r²SCAN predicts that the neutral point defect He_i in Fr2Se3 in Cc (30-site supercell) has a maximum atomic displacement in the host lattice of 0.196 Å. r²SCAN predicts that a neutral N interstitial in Ag4Al3 in Immm (35-atom cell) has a maximum atomic displacement in the host lattice of 0.240 Å. r²SCAN predicts that the neutral point defect B_i in NbPt3Ni8 in P3m1 (36-site supercell) has a maximum atomic displacement in the host lattice of 0.650 Å. r²SCAN predicts that the neutral point defect S_i in SrSnS3 in Cmcm (30-site supercell) has a maximum atomic displacement in the host lattice of 0.466 Å. PBEsol gives a neutral N interstitial in Cr5S8 in C2/m (26-atom cell) (remark: not the ground state) a maximum atomic displacement in the host lattice of 0.801 Å. r²SCAN predicts that the neutral point defect V_Ga (site 7 of 8) in Ga4N3As in Pm (32-site supercell) has a maximum atomic displacement in the host lattice of 2.320 Å. HSE06 predicts that the neutral point defect Sn_Pb (site 2 of 4) in Pb2SnS2Te in P3m1 (36-site supercell) (remark: doubtful: the cells may differ in a second way, such as a distortion that only some of them made, so their differences needn't come from the stated change) has a maximum atomic displacement in the host lattice of 0.210 Å. r2SCAN+D3(BJ) gives the neutral point defect Se_S (site 3 of 4) in SnSSe in P3m1 (36-site supercell) a maximum atomic displacement in the host lattice of 0.044 Å.